Simulation summary

Formula	Space group	Case	Method	Remark	Result
LaAuCuGa	R3m	-	r²SCAN	-	resistivity ρ at 300 K 60 μΩ·cm
NaRbSeO4	I-4	-	DSH	-	calculated Eg 9.4 eV
Ca4ZnO5	I4	shear strain of +5.4% between the [001] and [110] directions	HSE06	without LO-TO splitting	highest optical phonon frequency at Γ 455 cm-1
Ba2MgO2I2	I4/mmm	-	HSE06+BSE	-	binding energy Eb of the lowest-energy direct exciton 0.730 eV; lowest optically allowed excitonic transition energy 3.992 eV; BSE refractive index at 589 nm 2.119